crystal & space group & system & method & remark & result \\
\hline
MgHgCd2Se4 & I-42m & self-trapped electron & r2SCAN+rVV10 & no self-trapped carrier was found & self-trapping energy 0.00 eV \\
double perovskite MoMgSr2O6 & I4/m & self-localized hole & r²SCAN & - & self-trapping energy 0.55 eV; Et − Ev 1.76 eV; distortion energy E_dist 1.21 eV; migration barrier 0.28 eV \\
CdHF13As2 & P2_1/c & self-trapped electron polaron & r²SCAN & - & self-trapping energy 1.56 eV; depth of the level below the bottom of the conduction band 4.37 eV; distortion energy E_dist 2.81 eV; migration barrier 0.98 eV \\
Ga2GeTe & I-42d & self-localized hole & r2SCAN+rVV10 & no self-trapped carrier was found & self-trapping energy 0.00 eV \\
Nb2S9 & P-1 & self-trapped electron & r2SCAN+rVV10 & - & self-trapping energy 0.58 eV; depth of the level below the bottom of the conduction band 1.17 eV; distortion energy E_dist 0.59 eV; migration barrier 0.36 eV \\
BeHg4Se5 & I-4 & self-trapped electron polaron & r2SCAN+rVV10 & no self-trapped carrier was found & self-trapping energy 0.00 eV \\
fergusonite TaYO4 & C2/c & self-trapped electron polaron & r²SCAN & - & self-trapping energy 0.62 eV; depth of the level below the bottom of the conduction band 1.61 eV; distortion energy E_dist 0.99 eV; migration barrier 0.17 eV \\
Y2ZnO4 & C2/m & self-trapped electron & r²SCAN & - & self-trapping energy 0.98 eV; depth of the level below the bottom of the conduction band 2.87 eV; distortion energy E_dist 1.89 eV \\